Computed values

Q: What does r2SCAN give for SrHN(110) surface [I4mm] (d$_{slab}$ = 7.9 Å) (remark: doubtful: the cell's symmetry or starting geometry may have kept it from a lower structure)?
A: The ionization energy is 2.2 eV.

Q: What does HSE06 give for ordered HfTa$_{0.25}$Nb$_{0.75}$N$_2$ [Pm]?
A: The density of states within about 0.4 eV of the Fermi level is 0.176 states/eV per atom.

Q: What does WC give for Zr$_2$Ti$_2$CN$_3$ [R3m] (remark: doubtful: it includes the strain energy of another functional's geometry)?
A: The energy of formation is -1.8 eV/atom.

Q: What does SevenNet-l3i5 (machine-learned potential) give for Ta$_3$V$_3$Si$_2$Ge [P$\bar{6}$]?
A: The transverse speed of sound in a polycrystal is 2.656 km/s and the elastic Debye temperature is 360.4 K.

Q: What does HSE06 give for Rb3LaCl6 [C2/m]?
A: The lattice constant a is 13.87 Å, the lattice constant b is 8.181 Å, the lattice constant c is 8.117 Å, the density is 2.641 g/cm³, the mean distance to the nearest neighbour is 2.936 Å and the β of the conventional cell is 123.9 °.

Q: What does r2SCAN-L give for La$_4$Y$_4$Sc [I4/mmm] (remark: doubtful: it includes the strain energy of another functional's geometry)?
A: The energy of formation is 0.1 eV/atom.

Q: What does optPBE-vdW give for Al incorporated on the Mg sublattice in Mg$_2$In$_9$Sn [P4/mmm] (1/4 substitution)?
A: The density of states within about 0.4 eV of the Fermi level is 0.433 states/eV per atom.

Task: estimate the r2SCAN+SOC result for Sn incorporated on the Al sublattice (site 1 of 4) in ordered Sr$_{0.75}$Ca$_{0.25}$Al$_2$ [P3m1] (1/24 substitution).
Answer: density of states within about 0.4 eV of the Fermi level 0.457 states/eV per atom

Task: estimate the HSE06 result for PdAsS(001) surface [P2$_1$3] (d$_{slab}$ = 11.8 Å).
Answer: calculated smallest direct gap 0.461 eV

Q: What does r2SCAN give for BaZnAlSi$_2$(100) surface [I$\bar{4}$m2] (d$_{slab}$ = 8.9 Å)?
A: The surface energy is 0.7 J/m2.

Q: What does r2SCAN+rVV10 give for B substituting for Sn in 4H-SnS2 [P63mc] (1 in 8)?
A: The substitution energy is 2.9 eV.

Task: estimate the PBEsol result for Ge3Si2C [P3m1].
Answer: density of states within about 0.4 eV of the Fermi level 0.136 states/eV per atom

Task: estimate the optB88-vdW result for TiSTe [R$\bar{3}$m] (remark: doubtful: it includes the strain energy of another functional's geometry).
Answer: energy of formation -1.2 eV/atom

Q: What does r2SCAN give for ordered InP$_{0.4}$As$_{0.2}$Sb$_{0.4}$(100) surface [Imm2] (d$_{slab}$ = 6.5 Å)?
A: The ionization energy is 5.1 eV.

Q: What does r2SCAN give for a neutral missing Zn atom (site 1 of 2) in Sr$_4$Pd$_5$Zn$_3$ [P$\bar{6}$m2] (relative to the pure elements, supercell of 36 atoms)?
A: The defect formation energy is 1.0 eV.

Task: estimate the HSE06 result for Mg$_4$PdBi [C2/c].
Answer: density of states within about 0.4 eV of the Fermi level 0.289 states/eV per atom

Task: estimate the MS-B86bl result for Sb incorporated on the S sublattice in Sc$_2$CS [P6$_3$/mmc] (1/8 substitution) (remark: doubtful: it includes the strain energy of another functional's geometry).
Answer: substitution energy 4.0 eV

Task: estimate the PET-OMat-S (machine-learned potential) result for a neutral Cu self-interstitial in Sr$_2$Cu$_3$Se$_2$O$_2$ [I4/mmm] (relative to the pure elements, supercell of 36 atoms).
Answer: defect formation energy 1.4 eV

Q: What does PBEsol give for Ti substituting for Fe (next to 2 Fe and 6 Si) in Fe2Si [P-3m1] (1 in 24)?
A: The density of states within about 0.4 eV of the Fermi level is 0.684 states/eV per atom, the spin polarisation near the Fermi level is 9.44 %, the net spin moment of the cell is 24.65 μB and the largest spin moment on one atom is 2.573 μB.

Task: estimate the r2SCAN result for SrMnIrP$_2$(100) surface [I$\bar{4}$m2] (d$_{slab}$ = 7.9 Å).
Answer: density of states within about 0.2 eV of the Fermi level 0.501 states/eV per atom, spin polarisation near the Fermi level -30.17 % and largest spin moment on one atom 3.112 μB

Q: What does PET-OMat-S (machine-learned potential) give for Cd9Al2Zn13O24 [P31m] (middle pair) (remark: doubtful: the cells may differ in a second way, such as a distortion that only some of them made, so their differences needn't come from the stated change)?
A: The interaction energy of the pair (negative for attraction) is 0.671 eV.

Q: What does r2SCAN+rVV10 give for Au incorporated on the Ni sublattice (next to 4 Mo and 8 Pt) in MoPt$_4$Ni$_3$ [C2/m] (1/12 substitution)?
A: The density of states within about 0.4 eV of the Fermi level is 1.004 states/eV per atom, the spin polarisation near the Fermi level is -26.83 %, the net spin moment of the cell is 13.57 μB and the largest spin moment on one atom is 1.072 μB.

Task: estimate the SOGGA11 result for W substituting for Sc in NiAs-type ScTe [P63/mmc] (12.5% W).
Answer: density of states within about 0.4 eV of the Fermi level 0.716 states/eV per atom

Task: estimate the AK13 result for I substituting for S (next to 2 Pd and 1 S) in PtPdS4 [P21/c] (6.25% I).
Answer: net spin moment of the cell 1 μB and largest spin moment on one atom 0.425 μB